* ZrRu4Al3 in P4/mmm, No. 123: DFT-HSE06 (remark: without LO-TO splitting) highest Γ-point phonon frequency 358 cm^-1
* HfPt4Se9Te in P3m1, No. 156, under biaxial strain of +2.4% in the (0001) plane: rVV10 (remark: without LO-TO splitting) highest Γ-point phonon frequency 207 cm^-1
* Cs2Ba2AsSb in P4mm, No. 99: r2SCAN+D4 (remark: without LO-TO splitting) highest Γ-point phonon frequency 118 cm^-1
* Ba2LuPO6 in Fm-3m, No. 225: DFT-r2SCAN (remark: without LO-TO splitting) highest Γ-point phonon frequency 758 cm^-1